First-principles data

DFT (PBEsol) predicts that Mg₄S₂SeTe in #74 (Imma site ordering, fraction of unlike pairs = 46%) has an E − E(Cmmm ordering) of -24.12 meV per atom.